Calculated properties

| Formula | Symmetry | Functional | Result |
|---|---|---|---|
| SrHgPaBr6 | P-31c | r2SCAN+rVV10 | strontium electric field gradient (Vzz) 1.03 ×10²¹ V/m²; ηQ(Sr) 0.00; Sr quadrupolar coupling constant CQ (absolute value) 7.59 MHz; highest-frequency Sr NQR line 1.27 MHz; bromine electric field gradient (Vzz) 6.42 ×10²¹ V/m²; ηQ(Br) 0.77 |
| C20H18Br4Cl2I2N2O2 | P-1 | r2SCAN + spin-orbit coupling | spin splitting of the valence band 0.00 meV; valence-band linear Rashba/Dresselhaus spin-splitting coefficient 0.00 eV Å; spin-orbit-induced spin splitting in the conduction band 0.00 meV; CB spin-splitting coefficient α 0.00 eV Å |
| L12 YAl3 | Pm-3m | DFT-r2SCAN | incompressibility 82 GPa |
| LaPtGa2 | Cmcm | DFT-r2SCAN | shear modulus 34.9 GPa; Young's modulus (Y) 93.8 GPa; Poisson's coefficient ν 0.34; ρ 9.23 g cm⁻³; K 99.8 GPa; universal anisotropy index A^U 0.77 |
| Sr2PtTiO6 | P21/c | DFT-r2SCAN | ρ 7.06 g cm⁻³ |
| LaPdAs2 | Cmcm | DFT-r2SCAN | average volume per atom 21.7 Å3/atom |
| LiSiH6I | P1 | r2SCAN+rVV10 | formation energy from the elements -0.28 eV atom⁻¹ |
| Nb4Rh5Bi5 | I-4 | DFT-r2SCAN | occupation n_6p per Bi atom 3.4; bismuth 6p band centre (filled states only, valence band top at zero) -3.01 eV |